First-principles data

r2SCAN+rVV10 predicts that an O atom (in HOZn; bonded to H and Zn, and to Zn of the surface) of the adsorbed product of the step O-ZnEt* + OH → O-Zn(OH)* + Et (earlier: ZnEt2 binds at O-H and loses Et as C2H6) on hydroxylated wurtzite ZnO(0001) with a bridging OH density of 5.6 × 10¹⁴ cm⁻² (adsorbed at a surface density of 0.92 × 10¹⁴ per cm²) (remark: the slab has an unscreened polarization field; the product may have lower forms) has a length of the O–H bond of 0.96 angstrom, a length of the O–Zn bond of 1.94 angstrom, an O–Zn bond length to the surface of 2.02 angstrom and a perpendicular height above the outermost heavy atom of the adsorbate-free substrate of 0.7 angstrom.
r2SCAN+rVV10 predicts that a surface O atom (bonded to H and Hf, and to Sn of the adsorbate; level with the adsorbate-free surface's top heavy atom; one of 2 alike) beside intact adsorbed SnCl4 on amorphous HfO2 with 6.7 OH per nm² (coverage 0.84 per nm²) (remark: one small patch, and a learned potential made the glass) has a length of the O–H bond of 0.97 angstrom, a length of the O–Hf bond of 2.15 angstrom and an O–Sn(ads) bond length of 2.13 angstrom.
r2SCAN+rVV10 gives a surface O atom (bonded to H and 3 Y; 0.2 Å above the adsorbate-free surface's top heavy atom) beside reacted MeOH (split into CH3O (on Y) and H (on O)) on uncovered (111) face of Y2O3 in its bixbyite form (adsorbed at a surface density of 0.52 × 10¹⁴ per cm²) (remark: other products may be lower) a length of the O–H bond of 0.96 angstrom, a length of the shortest oxygen–yttrium bond of 2.40 angstrom and a d_max(O–Y) of 2.45 angstrom.
r2SCAN+rVV10 predicts that an O atom (in C6H17HfN2O; bonded to H and Hf, and to Zr of the surface) of the adsorbed product of the step O-Hf(NEtMe)3* + H2O → O-Hf(NEtMe)2(OH)* + HNEtMe (earlier: Hf(NEtMe)4 binds at O-H and loses NEtMe as HNEtMe) on ZrO2(-111) (monoclinic, hydroxylated, bridging OH at 4.5 nm⁻²) (adsorbed at a surface density of 0.75 × 10¹⁴ per cm²) (remark: the product may have lower forms) has a length of the O–H bond of 0.96 angstrom, a length of the O–Hf bond of 2.10 angstrom, an O–Zr bond length to the surface of 2.21 angstrom and a perpendicular height above the outermost heavy atom of the adsorbate-free substrate of 0.9 angstrom.